First-principles data

crystal  space group  case  functional  remark  electron work function [eV]
Sc₂SbTe  R3̄m  (112̄0) surface, 8.2 Å thin film  HISS  -  3.56
intermetallic HfPd₂In  -  (110) slab, about 10 Å thick, with magnesium in place of the outermost indium  r2SCAN  -  4.13
intermetallic V₃Ru₂Fe₂  -  (0001) slab, ≈12-Å-thick layer with the outermost Fe substituted by Cu, indices in the ordered crystal's lattice basis  GAM  doubtful  4.14
intermetallic HfTiCu  I4mm  (110) surface, 10.7 Å thin film  vdW-DF2  -  4.27
rock-salt yttrium monoselenide  -  (001) surface, 14.2 Å thin film  WC  -  2.73
intermetallic Au₃Cu  R3̄m  (112̄0) surface, 8.5 Å thin film  LDA  -  4.98
intermetallic Ta₇Nb  I4/mmm  (100) surface, 11.6 Å thin film  r²SCAN+SOC  -  4.83
intermetallic Mg₄CuZn  I422  (100) surface, 16.4 Å thin film  HSE12s  -  3.49
intermetallic PtCuAl  P3̄m1  (112̄0) surface, 4.2 Å thin film  r²SCAN+SOC  -  4.79
intermetallic MgIn₂  C2/c  (001) surface, 6.9 Å thin film  HSE06  doubtful  3.98
intermetallic Cu₃In  I4/mmm  (100) surface, 7.6 Å thin film  r2SCAN  -  4.46
CoTeI  Pmmn  two-dimensional (2D) nanosheet, 2-layer-thick film  HSE06  -  5.08
PdPb2  -  (100) film, about 14 Å thick, with In for the outermost Pb  r²SCAN+SOC  -  4.08
strontium scandium phosphide (SrScP)  -  (100) slab, ca. 10 Å thick, in the ordered crystal's own setting  optB88-vdW  -  3.29
tantalum ruthenium nitride (Ta₂RuN₃)  P6̄2m  (101̄0) surface, 13.3 Å thin film  HSE06  -  4.62
yttrium zinc germanide (YZn₂Ge₂)  Cmcm  (001) surface, 7.9 Å thin film  r2SCAN  -  4.02